amorphous SiO2 with 4.1 OH/nm², full inhibitor layer of isopropanol (bound by iPrOH → C3H7O* + H*, opening a bond of the surface), 1.4 molecules per nm² in a 1.45 nm² surface cell
functional: optB88-vdW//r2SCAN+rVV10
remark: r2SCAN+rVV10 missed its lab check on layers' densities and losses; one more molecule would fit; one patch of a glass that a learned potential made; sensitive to the site; the layer with a gap isn't in its best packing; the slab has a lower form; this layer may not form
energy change on re-adsorption of the most loosely bound inhibitor molecule: -2.15 eV